NiCo2Fe2Ru (I4mm, tetragonal); PET-OMat-S (machine-learned potential) (remark: doubtful: the cell and its end members may not have kept one structure); energy of mixing from RuFe2Ni3 and RuFe2Co3 in the P4/mmm structure: 10.81 meV/atom